First-principles data

Formula; System; Theory; Remark; Result
Ru(0001) surface covered by disordered RuO₂ with 3.8 OH/nm² (Ru native-oxide model); reaction O-H* + Ru(EtCp)2 → O-Ru(EtCp)* + EtCpH (Ru(EtCp)2 = bis(ethylcyclopentadienyl)ruthenium), 1.57 nm² supercell; r2SCAN+rVV10; one patch of a glass that a learned potential made; "Bader charge of the reacting O atom at the transition state -1.01 e; Bader charge of the reacting H atom at the transition state 0.38 e; Bader charge of the reacting Ru atom at the transition state 0.83 e"
clean Mo(110); "reaction MoO2Cl2 → MoOCl2* + O* at a full inhibitor layer of hexanethiol (bound by HexSH → C6H13S* + ½ H2; 5.9 per nm²), less one molecule per cell,, 1.54 nm² supercell"; r2SCAN+rVV10; "the inhibitors move aside, over an unknown barrier; the reference layer relaxed to a lower form"; Bader charge of the reacting O atom at the transition state -1.12 e
beta-Si₃N₄ (0001) with 6.0 OH and 6.0 NH groups per nm²; reaction Mo(PhEt)2 → Mo(PhEt)* + PhEt (Mo(PhEt)2 = bis(ethylbenzene)molybdenum), 1.50 nm² supercell; r2SCAN+rVV10; the slab has a lower form; "Bader charge of the reacting O atom at the transition state -1.48 e; Bader charge of the reacting Mo atom at the transition state 1.15 e"
amorphous SiO2 with 4.1 OH per nm²; "reaction Ru(tmm)(CO)3 → Ru(tmm)(CO)2* + CO (Ru(tmm)(CO)3 = tricarbonyl(trimethylenemethane)ruthenium) at a full inhibitor layer of 1,3-diisopropylimidazol-2-ylidene (bound by IiPr + H* → C9H17N2*; 0.7 per nm²), 1.45 nm² cell"; r2SCAN+rVV10; "an unconfirmed saddle; one patch of a glass that a learned potential made; the slab has a lower form"; "Bader charge of the reacting O atom at the transition state -1.54 e; Bader charge of the reacting Ru atom at the transition state 0.94 e; Bader charge of the reacting C atom at the transition state 1.14 e"